With HSE, we obtain for Ag2Ga2SeSTe2 in P1, #1 a calculated energy gap of 1.4 eV.

With rev-vdW-DF2, we obtain for Li2GeSe3 in Imm2, #44 (remark: without LO-TO splitting) a top zone-centre optical mode of 368 cm⁻¹.

With rVV10, we obtain for TiSn3S3Se5 in P3m1, #156 (under uniaxial strain of +0.8% in the [1-100] direction) a mean atomic volume of 25 A^3/atom.

Calculations on NaRhTe2 in R-3m, #166 with GGA-PBEsol yield a softest optical mode frequency at q = 0 (negative if unstable) of 90.31 cm⁻¹.

With r2SCAN+D3(BJ), we obtain for NSe2O in P-1, #2 a mean atomic volume of 19 A^3/atom.

With LDA, we obtain for AgAlCl3Br in P1, #1 (remark: without LO-TO splitting) a top zone-centre optical mode of 481 cm⁻¹.

Calculations on VRh4 in I4/m with PET-OMat-S (machine-learned potential) yield a C44 of 169.3 GPa, a νH of 0.281, a vL (polycrystal) of 6.063 km/s, an aggregate shear-wave velocity VS of 3.349 km/s and a Debye temperature from elastic wave velocities of 462.4 K.

Calculations on InGaBAs3 in Imm2, #44 with LDA yield a mean atomic volume of 20 A^3/atom.